DFT results

| Formula | Space group | Functional | Remark | Enthalpy of mixing ΔH_mix from the I222 end members RbTlAu2I4 and RbTlCu2I4 [meV atom⁻¹] |
|---|---|---|---|---|
| RbTlCuAuI4 | C2 | SevenNet-0 (machine-learned potential) | doubtful: the cell and its end members may not have kept one structure | -2.650 |